Compound; System; Functional; Remark; C 1s BE (vs. E_vac of the adsorbate-free surface, one-point calibration to experiment) [eV]
(101) surface of α-cristobalite SiO2 bearing 2.4 trimethylsiloxy and 2.4 OH groups per square nanometer; "C atom (in a molecule with no bond to the surface; bonded to 2 N) of intact adsorbed 1,3-dimethylimidazol-2-ylidene, θ = 0.61 nm⁻²"; r²SCAN ΔSCF on r²SCAN+rVV10 geometries; "its lab check passed, but had no case like this; one of several forms of this termination"; 290.28
clean monoclinic HfO2(001) slab; "C atom (bonded to 3 H and In; one of 2 alike) of intact adsorbed InMe3, θ = 0.95 nm⁻²"; r²SCAN ΔSCF on r²SCAN+rVV10 geometries; "its lab check passed, but had no case like this; the surface is metastable, as it has a lower form"; 289.32